Computed values

compound & case & theory & result \\
\hline
bare α-quartz SiO2(0001), closed by siloxane bridges & recoil ejection of O from the surface, kick 50° from the outward normal at a random open azimuth to the O atom, which has 2 O-Si bonds to the surface and is outermost, 1.44 nm² cell at 0 K, one trajectory after a recoil of 12.07 eV & r²SCAN molecular dynamics & local magnetic moment in the atomic spheres of the O at 6.94 fs 0.00 Bohr magnetons; local magnetic moment in the atomic spheres of the O at 17.83 fs 0.10 Bohr magnetons; local magnetic moment in the atomic spheres of the O at 35.72 fs 1.35 Bohr magnetons; local magnetic moment in the atomic spheres of the O at 53.55 fs 1.50 Bohr magnetons; local magnetic moment in the atomic spheres of the O at 71.55 fs 1.57 Bohr magnetons \\
rearranged form of bare monoclinic HfO2(001) & recoil ejection of O from the surface, kick 25° from the outward normal at a random open azimuth to the O atom, which has 2 O-Hf bonds to the surface and is outermost, 1.06 nm² cell at 0 K, one trajectory after a recoil of 10.83 eV & r²SCAN molecular dynamics & local magnetic moment in the atomic spheres of the O at 5.72 fs 0.00 Bohr magnetons; local magnetic moment in the atomic spheres of the O at 11.59 fs 0.00 Bohr magnetons; local magnetic moment in the atomic spheres of the O at 20.64 fs 0.95 Bohr magnetons; local magnetic moment in the atomic spheres of the O at 31.98 fs 1.12 Bohr magnetons; local magnetic moment in the atomic spheres of the O at 45.75 fs 1.29 Bohr magnetons; local magnetic moment in the atomic spheres of the O at 64.02 fs 1.39 Bohr magnetons \\